First-principles data

HSEsol run on scheelite-type YVO4 [I41/a] finished: computed widest DOS gap near the Fermi level EF = 4.334 eV, computed occupied-unoccupied gap = 4.334 eV [expt.: YVO4 (I41/amd): band gap 3.8 eV]
GGA-PBEsol run on triclinic Pd2BiO4 [P-1, No. 2], indium substituting for bismuth (In_Bi), on 1 of 4 sublattice sites finished: energy of substitution = 0.0 eV
r²SCAN run on BaCaZn [P21/m] finished: DOS near EF (about ±0.4 eV) = 0.927 states/eV per atom
HSE06 run on Fe3Ir8 [C2/m] finished: net magnetic moment μ = 1.0 Bohr magnetons per atom
r²SCAN run on gamma-SrRh2As2(101) surface, 11.4 Å slab finished: avg. NN distance rNN = 2.558 Å, film thickness (nucleus to nucleus) = 10.54 Å, shortest nearest-neighbor distance = 2.341 Å
HISS run on rhombohedral AlBiS2 [R-3m, No. 166] finished: DOS near EF (about ±0.2 eV) = 0.098 states/eV per atom
SCAN+rVV10 run on tetragonal SrPtAl6 [P4/mmm, No. 123] finished: DOS near EF (about ±0.4 eV) = 0.282 states/eV per atom
TASK run on ZrTiS4, Hf substituting for Zr in a sheet, 1 in 6 finished: E_vac − E_CBM = 5.5 eV
r²SCAN run on Ta5Nb4 [Fmmm] finished: DOS near EF (about ±0.4 eV) = 1.291 states/eV per atom
SCAN run on cubic Ti4C3N [Pm-3m, No. 221], sulfur substituting for nitrogen (S_N), on 1 of 4 sublattice sites (remark: doubtful: it includes the strain energy of another functional's geometry) finished: energy of substitution = 2.3 eV
HSE06 run on triclinic NiBiAsO5 [P-1, No. 2], neutral bismuth vacancy (V_Bi), 32-atom cell, μi = μi(pure element) (remark: doubtful) finished: E_form = 7.1 eV
r²SCAN run on RuCoNiCu2Al5 [Amm2] finished: average distance d_avg from Co to the 8 nearest atoms = 2.507 Å
HSE06 run on orthorhombic Yb2Ni4As3P [Amm2, No. 38] finished: computed band gap = 0.0 eV
r²SCAN run on tetragonal In2AsBi [I-42d, No. 122], cadmium substituting for indium (Cd_In), on 1 of 16 sublattice sites finished: unit-cell parameter a = 6.477 Å, c-axis length = 12.65 Å, ⟨d⟩ from the doped site to its 4 NNs = 2.778 Å, volume change per atom = -0.239 %
r²SCAN run on rhombohedral AgIn4SbSe8 [R3m, No. 160] finished: unit-cell parameter a = 8.151 Å, c-axis length = 19.86 Å
BEEF-vdW run on Sb5Se5S2 [C2/m], (100) surface, 13.1 Å film (remark: doubtful: it includes the strain energy of another functional's geometry) finished: γ_surf = 0.1 J/m2